With PBEsol on HSE06 geometries, we obtain for Sn on Hf's site next to interstitial Cu in monoclinic HfO2 (P21/c) (charge +2, spin 1/2, about C1 symmetry, nucleus: Cu with 4 O at 1.90 to 1.93 Å, 1 Sn at 2.53 Å and 1 Hf at 2.56 Å, part of the defect and with the most spin) a net spin within the atom's Voronoi cell of 0.517 electrons.